Computed values

We ran vdW-DF2 on Y$_4$MnRe$_5$Ni$_2$Si$_8$ in I$\bar{4}$2m, #121 (remark: doubtful: it includes the strain energy of another functional's geometry) and found that its energy of mixing from Y2Mn3NiSi4 and Y2Re3NiSi4 in the P-4m2 structure is -2.536 meV/atom.